(100) Ti₉Se₂ surface [Pbam], top layer a half-occupied layer of Ti, then a half-occupied layer of Ti, a half-occupied layer of Ti, a half-occupied layer of Ti and Se by r²SCAN -> site-projected magnetic moment of the outermost Ti atoms 1.39 μB
MoS₂ (moly disulfide) [R3m] by HSE -> computed monolayer bandgap Eg 2.14 eV
Sr3(AsO4)2 [R-3m], (10-11) surface, ending in half a plane of Sr over Sr and O, from the bulk band edges by r²SCAN -> EA 0.22 eV
(112̄1) YPdIn surface [P6̄2m], top layer PdIn, then Y by r²SCAN -> electron work function 4.05 eV
(011̄20) CdAl₄Sb₄S surface [R3m], top layer Al₄Sb₄, then CdS, from the bulk band edges by r2SCAN+rVV10 -> EA 3.94 eV
Zn₃BeSe₄ [P4̄3m], Zn self-interstitial by HSE (remark: further charges may be stable) -> (2+/0) level relative to the valence band maximum 2.06 eV, (2+/0) level's depth below the conduction band minimum 0.92 eV
HfZr3O8 [I-42m], Hf vacancy by r2SCAN with HSE06 band edges -> unpaired electron count at charge -4 0.00
monoclinic gallium sesquioxide, Ti replacing Ga adjacent to Al replacing Ga by PBE0 -> (+/0) level relative to the valence band maximum 3.88 eV